Mg7NaK6H8F13 [Cm, #8] was studied in HSE06 with spin-orbit coupling where it matters, at 300 K, where its hole density-of-states effective mass (HSE06) equals 2.30 m_e.
cadmium germanium phosphide chalcopyrite (carriers: holes) was studied in HSE06 with spin-orbit coupling where it matters, at 300 K, where its hole density-of-states effective mass (HSE06) equals 0.34 m_e.
Within HSE06 with spin-orbit coupling where it matters, at 300 K, indium monosulfide (InS) [Immm, #71] is found to have a hole density-of-states effective mass (HSE06) of 3.41 m_e.
Ta2SnO6 [P-31m, #162] was studied in HSE06 with spin-orbit coupling where it matters, at 300 K, where its hole density-of-states effective mass (HSE06) equals 0.60 m_e.